Crystal, Space group, Case, Theory, Remark, Result
amorphous gallium-zinc oxide (2:1 Ga:Zn), -, "O atom (neighbours Ga at 1.93 Å (which has 4 O), Ga at 1.94 Å (4 O), Zn at 2.03 Å (4 O), Ga at 2.09 Å (5 O); 3.52 Å from the defect) at an O vacancy holding one H (charge +1; as H on metal; the missing O was bonded to 3 Ga; nearest metals Ga at 1.6 Å, Ga at 2.7 Å, Ga at 3.2 Å, Ga at 3.4 Å and Zn at 3.4 Å)", LAK ΔSCF on r²SCAN geometries, "not checked against measurements; a learned potential made the glass; without the cell's charged background, about 0.2 eV higher per unit of positive charge", O 1s XPS binding energy shift vs. the mean over O atoms in the defect-free film 0.10 eV
amorphous indium-zinc oxide (2:1 In:Zn), -, "O atom (of a hydroxyl; neighbours In at 2.08 Å (which has 5 O), In at 2.10 Å (5 O); H at 0.997 Å; 1.0 Å from the defect) at interstitial H (charge +1; as a hydroxyl; nearest metals Zn at 2.5 Å, In at 2.6 Å, In at 2.7 Å, In at 3.1 Å and Zn at 3.1 Å)", LAK ΔSCF on r²SCAN geometries, "a learned potential made the glass; includes a lasting rearrangement of the glass; without the cell's charged background, about 0.2 eV higher per unit of positive charge", O 1s XPS binding energy shift vs. the mean over O atoms in the defect-free film 1.16 eV
monoclinic HfO2, No. 14, "Al at the Hf position paired with Ba at the Hf position, charge -3, atom: O with 1 Al at 1.78 Å, 1 Hf at 2.01 Å and 1 Ba at 2.43 Å, 1.8 Å from the defect", PBEsol ΔSCF on r²SCAN geometries, such values missed their lab check, oxygen 1s core-electron binding energy minus its value at the same site in the defect-free lattice -1.49 eV; O 1s core-level binding energy shift relative to the average over O sites in the perfect crystal -1.73 eV
amorphous In-Ga oxide (In:Ga = 1:2), -, "O atom (neighbours Ga at 1.88 Å (which has 4 O), Ga at 1.96 Å (6 O), Ga at 2.12 Å (4 O), In at 2.24 Å (6 O); 2.52 Å from the defect) at an O vacancy holding two H (charge 0; as two H on metals; the missing O was bonded to 3 Ga; nearest metals Ga at 1.9 Å, Ga at 2.3 Å, Ga at 2.4 Å, Ga at 2.9 Å and Ga at 3.0 Å)", HSE06 ΔSCF on r²SCAN geometries, not checked against measurements; a learned potential made the glass, O 1s XPS binding energy shift vs. the mean over O atoms in the defect-free film -0.10 eV